DFT results

| Compound | Symmetry | Case | Theory | Remark | Result |
|---|---|---|---|---|---|
| reaction HCHO* → HCO* + H* on Ru(0001) precovered with 1.3 DMPD per nm² | - | 1.59 nm² cell, dmpd: 2,4-dimethylpentadienyl | harmonic transition-state theory on optB88-vdW//rev-vdW-DF2 | the same calculation in rev-vdW-DF2 missed its lab check on clean surfaces' barriers | log10 of the forward rate constant in s⁻¹ at 200 °C 10.2; log10 of the forward rate constant in s⁻¹ at 300 °C 10.8; log10 of the forward rate constant in s⁻¹ at 400 °C 11.2 |
| p(2×2)-O/Ir(111) (0.25 ML, fcc hollow) | - | Cl atom (bonded to In, and to Ir of the surface; one of 2 alike) of intact adsorbed InCl3, adsorbed at an areal density of 0.98/nm² | RPBE ΔSCF on r²SCAN+rVV10 geometries | its lab check passed, but had no case like this; partly dissociated, with a bond stretched by over 18% | Cl 2p3/2 binding energy (referenced to the Fermi level, calibrated to one measured line) 197.55 eV |
| aqueous cleavage of the Si-Si bond of SiHF-Si on an edge of a ten-atom cage cut from silicon and capped with H, as on a (100) face (a cluster model of silicon) by acid hydrolysis with H3O⁺ | - | 3 additional explicit water molecules, 1 M etchant, associative mechanism | PBE0-D3(BJ)/SMD//B3LYP-D4 | this method missed its lab check; probably too high, as the hydronium must stay beside the bond | Δ‡G at 25 °C (greatest increase from the reactants or any preceding local minimum) 150.4 kJ mol⁻¹; lg(k/s⁻¹) per bond from Eyring theory at 25 °C and c(etchant) = 1 mol/L -13.6 |
| amorphous Ga-Zn oxide (Ga:Zn = 5:1) | - | O atom (bonded to 3 Ga; 2.50 Å from the defect) at an O vacancy (charge +2; the missing O was bonded to 3 Ga; nearest metals Ga at 1.9 Å, Ga at 2.2 Å, Ga at 2.3 Å, Ga at 3.0 Å and Ga at 3.5 Å) | HSE06 on r²SCAN geometries | such values missed their lab check; a learned potential made the glass | C_Q(¹⁷O) 4.63 MHz |
| SiH$_3$Cl adsorbed on Si-terminated IrSi(011) (axes b < a < c) precovered with 19.1 Ir per nm² | - | cell cross-section 1.57 nm^2 | rev-vdW-DF2 | it may split as it lands | shortest Cl-Ir distance (adsorbate Cl, surface Ir) 2.50 angstrom; length of the longest Si-H bond within the adsorbed species 1.49 angstrom; silicon–chlorine bond length in the adsorbate 2.13 angstrom |
| InGaZnO$_4$ quenched into the amorphous state at 3 K ps⁻¹ | - | O atom (bonded to 2 Ga and 1 Zn at 1.86 to 1.93 Å), quenched sample no. 6, free of defects | r²SCAN with semicore states | such values missed their lab check; a learned potential made the glass | C_Q(¹⁷O) 5.23 MHz |
| W | Pm-3n | C migration by the interstitial mechanism | r²SCAN + harmonic transition-state theory | this method missed its lab check on diffusivities | common logarithm of the diffusion constant in m² s⁻¹ at 100 °C -17.5; common logarithm of the diffusion constant in m² s⁻¹ at 400 °C -12.6; common logarithm of the diffusion constant in m² s⁻¹ at 800 °C -10.4; apparent activation energy of the diffusion coefficient at 400 °C 0.80 eV; base-10 logarithm of the Arrhenius prefactor for diffusion in m²/s at 400 °C -6.6 |
| the gas-phase ligand exchange Ti(CH3CH(CH3)O)4 + SiH2Cl2 → Ti(CH3CH(CH3)O)3Cl + SiH2ClOCH(CH3)2 | - | - | PW6B95-D3(BJ)//ωB97X-D3(BJ) | not checked against measurements | H(TS) − H(separated reactants) at 298 K on the singlet (S = 0) surface -5.0 kJ mol⁻¹ |